DFT results

crystal	functional	remark	result
Zr on BP(001)	r²SCAN	-	interface energy E_int -0.71 J/m2
largely disordered TiZr on amorphous HfO2 with 7 O/nm² between them	r²SCAN	a learned potential made the glass	metal work function after separation from the dielectric 3.704 eV
Pt(001) on NiSi(011) (MnP structure)	r²SCAN+rVV10	this method failed its lab check	ideal work of separation (W_sep) 4.37 J/m2; adhesion work (no more than twice the surface energy of the metal) 4.37 J/m2; contact angle 42 degrees
BaSrTi₂O₆ (110) [perovskite (100)]/cubic CdS (110) interface	r²SCAN+rVV10	-	separation work 0.74 J/m2; minimum distance across the interface d_min 2.37 Å; interfacial dipole energy -0.81 eV